Calculated properties

alpha-germanium selenide, Nb substituting for Ge (Nb_Ge) by r²SCAN+rVV10 => niobium Bader net charge at a total defect charge of +2 1.54 e, niobium Bader net charge at a total defect charge of +1 1.40 e, niobium Bader net charge at a total defect charge of 0 1.23 e, niobium Bader net charge at a total defect charge of -1 1.20 e, niobium Bader net charge at a total defect charge of -2 1.14 e